At the revPBE level, TiReS$_4$ [P$\bar{6}$m2] (6 GPa) shows a calculated VBM–CBM gap of 0.00 eV.
According to GGA-PBE, K$_2$W$_3$O$_9$ [P$\bar{3}$m1] has a N(E) within ~0.4 eV of E$_F$ of 0.165 states/eV per atom.
At the GGA-PBEsol level, Cu$_3$PSb [P3m1] (2 GPa) shows a V/N of 15.6 Å3/atom.
At the PBE+D3(BJ) level, InGaO$_3$ [R$\bar{3}$] ((0001) in-plane biaxial strain of +1.6%, no out-of-plane cell relaxation) shows a directional harmonic mean hole mass ⟨1/m$_h$*⟩⁻¹ of 2.243 m_e.
At the SevenNet-l3i5 (machine-learned potential) level, Pb$_2$FeTaO$_6$ [Fm$\bar{3}$m] (uniaxial [111] strain of +2%) (remark: not the ground state) shows a V/N of 13.3 Å3/atom.
According to GGA-PBE, wurtzite CuI [P63mc] (+1.6% uniaxial strain along [0001], other dimensions held) has an elastic strain energy of 1.425 meV atom⁻¹ and a tension-positive uniaxial stress of 1.128 GPa.
According to GGA-PBEsol, La2AuCuSe4 [Pma2] (-3.6% biaxial strain in the (001) plane, other dimensions held) has an average nearest-neighbour interatomic distance of 2.575 Å, a min. Se–1NN distance of 2.391 Å and a maximum first-shell bond length around selenium of 2.920 Å.
At the PET-OMat-S (machine-learned potential) level, PbSi5 [P3m1] shows an enthalpy of formation of 0.25 eV atom⁻¹.